Computed values

* B27 titanium monosilicide, (010) slab, 5.4 Å thick film: WC (remark: doubtful: it includes the strain energy of another functional's geometry) surface formation energy 2.20 J/m^2
* orthorhombic bismuth niobium telluride BiNbTe4 (No. 31), (100) slab, 5.7 Å thick film: PET-OMAD-S (machine-learned potential) surface formation energy 0.40 J/m^2
* tetragonal Ge2SnN4 (No. 122): PET-MAD-S 1.6 (machine-learned potential) Debye temperature (elastic) 527.9 K
* Hf2Zr3TaN6 (P3m1), Nb substituting for Hf (site 2 of 2), 16.7% Nb: AM05 DOS within ~0.4 eV of E_F 0.312 states/eV per atom
* rhombohedral In2CTe (No. 160), (11-20) slab, 5.9 Å thick film: PBE E_vac − E_VBM 4.44 eV
* VWGe2Si2 (Cmmm): PBEsol DOS within ~0.2 eV of E_F 0.355 states/eV per atom
* Zr2Sn3Se10 (C2/m): r2SCAN+rVV10 (remark: doubtful: it includes the strain energy of another functional's geometry) ΔH_f -0.84 eV/atom
* CoFe (Cmmm), (100) surface, 5.6 Å film: PBEsol DOS within ~0.2 eV of E_F 1.082 states/eV per atom, highest spin magnetic moment among all atomic sites 2.893 Bohr magnetons
* Heusler TaRu2Al, (110) slab, 4.3 Å thick film: PBEsol avg. NN distance r_NN 2.516 Å, film thickness (nucleus to nucleus) 2.297 Å, shortest interatomic contact 2.479 Å
* BiSb3Se6, sheet: PET-OMat-S+D3(BJ) (machine-learned potential) ΔH_f -0.24 eV/atom
* trigonal cobalt aluminum silicide Co2AlSi2 (No. 164), (0001) slab, 9.3 Å thick film: PBEsol calculated E_g 0.00 eV
* orthorhombic BiSbTe3 (No. 71), (100) slab, 9.1 Å thick film: PBE (remark: doubtful) DOS within ~0.2 eV of E_F 0.397 states/eV per atom